First-principles data

| Crystal | Space group | experiment | Method | Modulus of rigidity [GPa] | Tensile modulus [GPa] |
|---|---|---|---|---|---|
| cubic InScZn | F-43m | - | r2SCAN | 48 | 119 |
| orthorhombic Fe2O3 | Imma | Fe2O3 (hematite, R-3c): Young's modulus = 275 GPa; Fe2O3 (trigonal, R-3c): shear modulus = 93 GPa (polycrystal, 293 K) | r2SCAN+U | 62 | 165 |
| tetragonal CCs2I | I-42d | - | r2SCAN | 5 | 12 |
| cubic CMo3Re2 | P4_132 | - | r2SCAN | 47 | 136 |
| tetragonal Al2Be3Co2Rh4 | I4/mmm | - | PBEsol | 107 | 275 |
| orthorhombic B3Ir5ScSn | Pmc2_1 | - | r2SCAN | 81 | 219 |
| orthorhombic Ba6Ni3O10 | Immm | - | r2SCAN | 44 | 115 |
| monoclinic Ag2F11TaXe | C2/c | - | r2SCAN+rVV10 | 13 | 32 |
| rhombohedral NiPd4 | R-3m | - | r2SCAN | 69 | 183 |
| trigonal Ca9N2Sb2Si | P-3m1 | - | r2SCAN | 42 | 97 |
| monoclinic HgSe5Zn4 | P2_1 | - | r2SCAN+rVV10 | 25 | 67 |
| hexagonal Fe3Ge2Si | P6/mmm | - | r2SCAN | 76 | 188 |
| monoclinic AsMn2O5 | C2/c | - | r2SCAN+U | 53 | 137 |
| hexagonal MnSb2Zr6 | P-62m | - | r2SCAN | 57 | 146 |
| triclinic Mg2P2O6·10H2O | P-1 | - | r2SCAN+rVV10 | 18 | 47 |
| tetragonal Ba2BiLiO | P4/mmm | - | r2SCAN+rVV10 | 29 | 71 |
| orthorhombic B2Fe | Pmmn | - | r2SCAN | 170 | 424 |
| hexagonal Co6PtRh | P-6m2 | - | r2SCAN | 83 | 222 |
| Ti5Co2Pd13 | P4/m | - | r2SCAN | 93 | 240 |
| RbBC8 | P-62m | - | r2SCAN | 62 | 150 |
| cubic CInLu3 | Pm-3m | - | r2SCAN | 81.5 | 190 |
| trigonal Cd4O9Ta2 | P-3c1 | - | r2SCAN | 45 | 122 |
| monoclinic C2Mn4Mo | C2/c | - | r2SCAN | 75 | 192 |
| triclinic B3CaHfLaN6 | P-1 | - | r2SCAN+rVV10 | 62 | 160 |